Simulation summary

InNiO3 [Pnma] | PBEsol (remark: doubtful: two programs disagree under PBEsol) | mean density of states in a window of roughly ±0.4 eV centred on EF: 0.325 states/eV per atom
BaSiSe3 [C2/m], As substituting for Se (3-fold site), 8.33% As | optB86b-vdW | total magnetization of the cell: 0.999 Bohr magnetons | largest single-site spin moment (m_max): 0.284 Bohr magnetons
K₂HOBr(100) [P2₁/m, No. 11], t_film = 6.3 Å | PBEsol | surface formation energy: 0.2 J/m2
Sr2PdNiAs4 [Pm], Pt substituting for Pd, 1 in 4 | SevenNet-0 (machine-learned potential) | substitutional energy: -0.2 eV